Calculations on a Ca–Si defect pair (Ca_Hf–Si_Hf) in m-HfO2 (charge -1, spin 1/2, about C1 symmetry, nucleus: O with 1 O at 2.10 Å and 3 Hf at 2.10 to 2.15 Å, 2.1 Å from the atom with the most spin) with HSE06 (remark: this charge is never the stable one) yield a local p-channel spin population (PAW-sphere projection) of 0.407 electrons.
With HSE06, we obtain for a F–Zn defect pair (F_O–Zn_Al) in α-Al2O3 (charge +1, spin 1/2, about C1 symmetry, nucleus: O with 3 Al at 1.84 to 1.95 Å and 1 Zn at 1.91 Å, 2.78 Å from the atom with the most spin) a local p-channel spin population (PAW-sphere projection) of 0.026 electrons.